Compound & Symmetry & System & Theory & Remark & Result & measured \\
\hline
ordered GeTe₀.₈Se₀.₂ & I4/mmm & p-type conduction & HSE06 with spin–orbit coupling & - & highest power factor over relaxation time (300 K) 34 ×10¹⁰ W/(m K² s); highest power factor over relaxation time (600 K) 86 ×10¹⁰ W/(m K² s); highest power factor over relaxation time (900 K) 140 ×10¹⁰ W/(m K² s) & - \\
silver tungsten oxide (Ag₂W₂O₇) & P1̄ & - & r2SCAN with spin–orbit coupling & - & undoped Seebeck coefficient (900 K) -692 μV/K & - \\
SrAlON & Pca21 & at 300 K & r2SCAN & - & frequency below which heat is carried (50%) 60 cm-1; frequency below which heat is carried (90%) 446 cm-1 & - \\
thallium copper selenide (TlCu₃Se₂) & C2/m & - & r2SCAN with spin–orbit coupling & The undoped crystal's own electrons and holes change the coefficient by 10 μV/K or more up to 10¹⁹ per cm³ at 300 K, up to 10²⁰ at 600 K and up to 10²⁰ at 900 K, and the second set's often at heavier doping and lower temperature too. Those values, of which some even have their sign reversed, hang on the gap, and on giving electrons and holes the same relaxation time. r2SCAN usually makes a gap too narrow. HSE06 gives these bands a gap of 0.62 eV & undoped conductivity over relaxation time (third, 300 K) 0.042 ×10¹⁸ per Ω m s; undoped conductivity over relaxation time (third, 600 K) 0.78 ×10¹⁸ per Ω m s; undoped conductivity over relaxation time (third, 900 K) 2.9 ×10¹⁸ per Ω m s & - \\
calcium scandium vanadium oxide (CaSc₂VO₆) & P1 & 600 K & r2SCAN+U & - & lattice thermal conductivity 3.2 W/(m K); isotopically pure lattice thermal conductivity 3.2 W/(m K); lattice thermal conductivity in 100 nm grains 2.7 W/(m K); lattice thermal diffusivity 0.99 mm²/s; isochoric heat capacity 3.28 MJ/(m³ K); heat capacity weighted anharmonic linewidth percent of frequency 6.6 & - \\
Ag-Au-In compound Ag₄Au₄In & I4/mmm & - & r2SCAN & - & vibrational free energy (50 K) 15 meV/atom; vibrational free energy (100 K) 7 meV/atom; vibrational free energy (200 K) -26 meV/atom; vibrational free energy (298 K) -70 meV/atom; vibrational free energy (600 K) -250 meV/atom; vibrational free energy (1000 K) -550 meV/atom & - \\
YInTeO6 & P312 & - & r2SCAN & without LO-TO splitting & top optical phonon 708 cm⁻¹ & - \\
Ba₂SnS₃F₂ & Pnma & 600 K & r2SCAN & - & cubic forces at classical thermal displacements percent of harmonic 29; four phonon percent of heat carrying phonons scattering 10; tunnelling percent of conductivity 16 & - \\
titanium tin oxide (TiSn₃O₈) & Immm & p-type conduction & HSE06 with spin–orbit coupling & - & highest power factor over relaxation time (300 K) 5.1 ×10¹⁰ W/(m K² s); highest power factor over relaxation time (600 K) 13 ×10¹⁰ W/(m K² s); highest power factor over relaxation time (900 K) 24 ×10¹⁰ W/(m K² s) & - \\
C6H6BrCdNO3 & P-1 & electrons & r2SCAN with spin–orbit coupling & The electrons are so heavy that they may hop rather than move in bands, which the calculation assumes & Seebeck coefficient at 600 K (doping 1e+18 per cm³) -717 μV/K; Seebeck coefficient at 600 K (doping 1e+19 per cm³) -519 μV/K; Seebeck coefficient at 600 K (doping 1e+20 per cm³) -320 μV/K; Seebeck coefficient at 600 K (doping 1e+21 per cm³) -114 μV/K & - \\
barium hafnium oxide (Ba₂Hf₇O₁₆) & R3̄ & - & r2SCAN & - & highest polar longitudinal frequency 709 cm-1 & - \\
Ba₃SrSb₂O₉ & P1̄ & - & HSE06 & - & electronic permittivity 3.42; refractive index 1.85; birefringence 0.022; reflectance below the gap 0.089; electronic polarisability 26.2 Å³ per formula unit & - \\
strontium palladium oxide (Sr₂Pd₃O₈) & R3̄m & 300 K & r2SCAN & - & median free path (heat carriers) 72 nm; median speed (heat carriers) 2.9 km/s; median lifetime (heat carriers) 23 ps & - \\
Cs₂CeI₄Br₂ & C2/m & - & r2SCAN+rVV10 & - & energy of formation -1.72 eV per atom & - \\
ordered MgTe₀.₅Se₀.₅ & Cm & p-type conduction & HSE06 with spin–orbit coupling & - & highest power factor over relaxation time (300 K) 15 ×10¹⁰ W/(m K² s); highest power factor over relaxation time (600 K) 23 ×10¹⁰ W/(m K² s); highest power factor over relaxation time (900 K) 29 ×10¹⁰ W/(m K² s) & - \\
LiAs & P21/c & electrons & HSE06 with spin–orbit coupling & - & Seebeck coefficient at 900 K (doping 1e+18 per cm³) -519 μV/K; Seebeck coefficient at 900 K (doping 1e+19 per cm³) -452 μV/K; Seebeck coefficient at 900 K (doping 1e+20 per cm³) -263 μV/K; Seebeck coefficient at 900 K (doping 1e+21 per cm³) -113 μV/K & - \\
Ga5O7(OH) & P63mc & - & r2SCAN & - & largest Pockels coefficient 0.73 pm/V; largest n3r 5.11 pm/V; largest n3r over the permittivity along the field 0.41 pm/V & - \\
lanthanum rhenium oxide (La₃ReO₈) & Cmcm & negative charge carriers (e⁻) & r2SCAN with spin–orbit coupling & - & Seebeck coefficient at 900 K (doping 1e+18 per cm³) -770 μV/K; Seebeck coefficient at 900 K (doping 1e+19 per cm³) -572 μV/K; Seebeck coefficient at 900 K (doping 1e+20 per cm³) -374 μV/K; Seebeck coefficient at 900 K (doping 1e+21 per cm³) -177 μV/K & - \\
AgGa₃As₂Se₂ & P4̄m2 & 300 K & r2SCAN & - & median speed (heat carriers along the best direction) 1.4 km/s; median lifetime (heat carriers along the best direction) 7.2 ps & - \\
strontium calcium selenide (Sr₂CaSe₃) & Immm & - & r2SCAN+rVV10 and r2SCAN & - & strongest infrared line 163 cm-1; strongest infrared line's intensity 378 km/mol; total infrared intensity 1379 km/mol; highest polar longitudinal frequency 236 cm-1 & - \\
Ba3Si2P4 & C2/c & - & r2SCAN and r2SCAN+rVV10 & - & electronic permittivity 7.96; ionic permittivity 11.1; refractive index 2.82; birefringence 0.118; reflectance below the gap 0.227; electronic polarisability 42.3 Å³ per formula unit & - \\
LaSiO₃F & P6̄2c & p-type conduction & HSE06 with spin–orbit coupling & - & Seebeck coefficient at 600 K (doping 1e+18 per cm³) 765 μV/K; Seebeck coefficient at 600 K (doping 1e+19 per cm³) 566 μV/K; Seebeck coefficient at 600 K (doping 1e+20 per cm³) 369 μV/K; Seebeck coefficient at 600 K (doping 1e+21 per cm³) 175 μV/K & - \\
TlSc3(BO3)4 & R32 & - & r2SCAN & without LO-TO splitting & top optical phonon 1312 cm⁻¹ & - \\
orthorhombic KNbO₃ & - & negative charge carriers (e⁻) & r2SCAN with spin–orbit coupling & - & Seebeck coefficient at 900 K (doping 1e+18 per cm³) -663 μV/K; Seebeck coefficient at 900 K (doping 1e+19 per cm³) -467 μV/K; Seebeck coefficient at 900 K (doping 1e+20 per cm³) -285 μV/K; Seebeck coefficient at 900 K (doping 1e+21 per cm³) -154 μV/K & - \\
Hf & P6/mmm & - & r2SCAN & - & resistivity at 300 K (a) 36 μΩ cm; resistivity at 300 K (c) 38 μΩ cm & Hf (hexagonal, P63/mmc): resistivity 32 μΩ cm (single crystal, in the basal plane, 273 K), resistivity 32.7 μΩ cm (single crystal, along c, 273 K) \\
Ba2YAlO5 & P21/c & at 600 K & r2SCAN & - & lattice thermal conductivity (a) 1.2 W/(m K); lattice thermal conductivity (b) 1.4 W/(m K); lattice thermal conductivity (c) 1.1 W/(m K) & - \\
Ga₂SeS₂ & Cc & 300 K & r2SCAN & - & frequency below which heat is carried (50%) 41 cm-1; frequency below which heat is carried (90%) 78 cm-1 & - \\
lanthanum gallium aluminum oxide (La₂GaAlO₆) & C2/m & negative charge carriers (e⁻) & HSE06 with spin–orbit coupling & - & Seebeck coefficient at 900 K (doping 1e+18 per cm³) -564 μV/K; Seebeck coefficient at 900 K (doping 1e+19 per cm³) -366 μV/K; Seebeck coefficient at 900 K (doping 1e+20 per cm³) -181 μV/K & - \\
beryllium nitride (Be₃N₂) & Ia3̄ & - & r2SCAN & - & isochoric specific heat at 298 K 1.13 J/(g K) & - \\
Sr₂CuO₂Br₂ & I4/mmm & 300 K & r2SCAN+rVV10 & - & lattice thermal conductivity within one 100 nm grain (a) 4.4 W/(m K); lattice thermal conductivity within one 100 nm grain (b) 4.4 W/(m K); lattice thermal conductivity within one 100 nm grain (c) 0.86 W/(m K) & - \\
magnesium zinc tin selenide (MgZnSnSe₄) & I4̄ & 300 K & r2SCAN+rVV10 & - & lattice thermal conductivity within one 100 nm grain (a) 2.7 W/(m K); lattice thermal conductivity within one 100 nm grain (b) 2.7 W/(m K); lattice thermal conductivity within one 100 nm grain (c) 2.9 W/(m K) & - \\
barium molybdenum oxide (Ba₂MoO₅) & Pna2₁ & - & r2SCAN & signs depend on the cell's orientation & electrons' part of the Pockels coefficient (r33) -0.33 pm/V; electrons' part of the Pockels coefficient (r13) -0.34 pm/V; electrons' part of the Pockels coefficient (r23) 0.16 pm/V; electrons' part of the Pockels coefficient (r42) 0.15 pm/V; electrons' part of the Pockels coefficient (r51) -0.32 pm/V & - \\